rubidium plutonium chloride (Rb₂PuCl₆) [No. 164], (10-10) face, 18.8 Å film by PBEsol+U → total magnetic moment per atom 0.44 μB per atom
intermetallic FePd₃Au [No. 15] by DFT (r2SCAN) → volume 15.0 A^3/atom
β-BeH₂O₂, point defect As_O (site 2 of 2), 1 in 16 by HISS → calculated largest Eg near the Fermi energy 2.592 eV, calculated highest occupied to lowest unoccupied eigenvalue gap 2.592 eV, net magnetic moment of the simulation cell (spin only) 1 μB
RuAl6Si2 [P-62m], (10-10) surface, 11.7 Å film by DFT (r2SCAN) → work function Φ 3.77 eV